Within DFT-PBEsol, RbNiO6I (P312) is found to have an elastic constant C33 of 59.88 GPa, an elastic constant C44 of 14.50 GPa, a Poisson's ratio (Hill average) of 0.287, a longitudinal speed of sound in a polycrystal of 4.644 km/s, a transverse speed of sound in a polycrystal of 2.537 km/s and an elastic Debye temperature of 339.6 K.
Within DFT-PBEsol, Pd5Cu (Cmmm) is found to have a volume of 14.0 Å³ per atom.
Mn3Fe2Co2 (Cm) was studied in PET-OMat-S (machine-learned potential), where its lowest optical phonon at the zone centre (negative if imaginary) equals 102.6 cm⁻¹.
TaReTe4 (Amm2) was studied in HSEsol, where its calculated band gap equals 0.00 eV.
CaLaGa4 (F-43m) was studied in DFT-r2SCAN, where its density equals 6.021 g/cm³, its mean distance to the nearest neighbour equals 2.977 Å, its lattice constant a equals 7.964 Å and its mean distance from the Ga site to its 6 nearest neighbours equals 2.816 Å.
Within DFT-r2SCAN, ordered BeCdSe1.5Te0.5 (C2) is found to have a density of 5.331 g/cm³, a mean distance to the nearest neighbour of 2.380 Å, a lattice constant a of 12.41 Å, a lattice constant b of 5.832 Å, a lattice constant c of 5.868 Å and a β of the conventional cell of 117.0 °.
Within r²SCAN+D3(BJ), Bi2Sb2Se3 (R-3m) is found to have a formation energy of -0.30 eV per atom.
Within PBEsol+SOC, VZnGa (P6_3/mmc) (pressurized to 1.5 GPa) is found to have a density of states within about 0.2 eV of the Fermi level of 0.619 states/eV per atom, a largest spin moment on one atom of 0.929 μB and a largest orbital moment on one atom, in size of 0.013 μB.
ordered Rb0.5K0.5HI2 (I422) (ε_[100] = +1.5%, uniaxial) was studied in SevenNet-l3i5+D3(BJ) (machine-learned potential), where its volume equals 34.7 Å³ per atom.
Mo4CrMn3 (P4/mmm) (at the lattice parameters of V4CrMn3) was studied in BEEF-vdW, where its density of states within about 0.2 eV of the Fermi level equals 1.103 states/eV per atom.
Within DFT-r2SCAN, ordered CuInS1.5Te0.5 (C2) (pressurized to 4 GPa) is found to have a calculated band gap of 0.51 eV.
Within MS1, C6H2F4O2 (P2_1/c) (remark: doubtful) is found to have a hole mass (harmonic mean over directions) of 7.968 m_e.
Ta4IrZn3 (Pmmm) was studied in DFT-PBEsol, where its lowest optical phonon at the zone centre (negative if imaginary) equals 92.22 cm⁻¹.
MgZn3TeSe3 (Cm) was studied in PBE0, where its calculated smallest direct gap equals 2.699 eV.
Within DFT-PBEsol, FeRh3Ni3 (I4mm) (on the lattice of FeCo3Ni3) is found to have a mean distance to the nearest neighbour of 2.408 Å and a mean distance from the Rh site to its 12 nearest neighbours of 2.496 Å.
Ca2Ni3 (P-3m1) was studied in AM05, where its calculated band gap equals 0.00 eV.
Within PET-MAD-S 1.6+D3(BJ) (machine-learned potential), ordered BiSbS0.5Te2.5 (P2/m) is found to have a shear modulus (Hill average) of 17.42 GPa, a Young's modulus (Hill average) of 43.80 GPa and a Poisson's ratio (Hill average) of 0.257.
C8H5NiS5 (P21) (at 3 GPa) was studied in MACE-MPA-0+D3(BJ) (machine-learned potential) (remark: doubtful: it relaxed to a cell whose proportions differ from the given one's by over 8%), where its lowest optical phonon at the zone centre (negative if imaginary) equals 30.67 cm⁻¹.
Nb5WCo4 (P4/mmm) was studied in DFT (LDA), where its calculated band gap equals 0.00 eV.
HfS2Br2 (C2/m) ((001) plane strained biaxially by +4.5%) was studied in rev-vdW-DF2, where its calculated band gap equals 1.54 eV.
ordered Ga0.8Al0.2Sb (Cm) (ε_[0001] = +1.5%, uniaxial) was studied in DFT-PBEsol (remark: doubtful: it relaxed to a cell whose proportions differ from the given one's by over 8%), where its volume equals 29.0 Å³ per atom.
Within DFT-PBEsol, K2NaYCl6 (R-3) is found to have a volume of 28.3 Å³ per atom.
Within DFT-r2SCAN, ordered Cd0.5Hg0.5Se (P4/mmm) (at the lattice parameters of CdHgS2) is found to have a bulk modulus of 119 GPa.
AgCu3 (C2/m) ((001) plane strained biaxially by -1.2%) was studied in v2-sregTM, where its density of states within about 0.2 eV of the Fermi level equals 0.283 states/eV per atom and its mean Fermi velocity equals 10.42 10⁵ m/s.